DFT results

Compound	System	Method	Remark	Result
amorphous oxide of In and Ga in the atomic ratio 1:5	Ga atom (bonded to 5 O; 3.75 Å from the defect) at interstitial H (charge -1; as a hydroxyl; nearest metals Ga at 2.2 Å, Ga at 2.4 Å, In at 2.7 Å, In at 3.0 Å and Ga at 3.2 Å)	HSE06 on r2SCAN geometries	such values missed their lab check; a learned potential made the glass; metals trap two of the electrons, and in HSE06 such forms are almost never as stable as charge +1; includes a lasting rearrangement of the glass	⁷¹Ga quadrupole coupling constant (C_Q) 18.3 MHz
amorphous oxide of Ga and Zn in the atomic ratio 2:1	Ga atom (bonded to 4 O; 3.17 Å from the defect) at an O vacancy (charge 0; the missing O was bonded to 2 Ga and 1 Zn; nearest metals Zn at 1.3 Å, Ga at 1.6 Å, Ga at 2.8 Å, Ga at 3.2 Å and Ga at 3.5 Å)	r2SCAN	such values missed their lab check; a learned potential made the glass; includes a lasting rearrangement of the glass	⁷¹Ga quadrupole coupling constant (C_Q) 19.8 MHz; quadrupolar asymmetry parameter ηQ 0.82
amorphous oxide of Ga and Zn in the atomic ratio 5:1	Ga atom (bonded to 5 O; to 6 O without the defect; 3.93 Å from the defect) at an O vacancy (charge 0; the missing O was bonded to 1 Ga and 2 Zn; nearest metals Ga at 1.5 Å, Zn at 1.6 Å, Zn at 2.5 Å, Ga at 3.2 Å and Ga at 3.5 Å)	LAK on r2SCAN geometries	such values missed their lab check; a learned potential made the glass	⁷¹Ga quadrupole coupling constant (C_Q) -21.2 MHz
amorphous oxide of In and Ga in the atomic ratio 1:2	Ga atom (neighbours O at 1.82, 1.86 and 1.86 Å; H at 1.61 Å; nearest metal Ga at 3.02 Å; 1.61 Å from the defect) at an O vacancy holding one H (charge -1; as H on metal; the missing O was bonded to 3 Ga; nearest metals Ga at 1.9 Å, Ga at 2.1 Å, Ga at 2.4 Å, Ga at 2.7 Å and Ga at 3.4 Å)	HSE06 on r2SCAN geometries	such values missed their lab check; a learned potential made the glass; it may ionize in a larger cell; metals trap two of the electrons, and in HSE06 such forms are almost never as stable as charge +1	⁷¹Ga quadrupole coupling constant (C_Q) 12.7 MHz; quadrupolar asymmetry parameter ηQ 0.78
amorphous Ga₂O₃ (a-Ga₂O₃)	Ga atom (bonded to 5 O at 1.78 to 2.31 Å), undefected host, quenched structure no. 5	HSE06 on r2SCAN geometries	such values missed their lab check; a learned potential made the glass	⁷¹Ga quadrupole coupling constant (C_Q) -28.8 MHz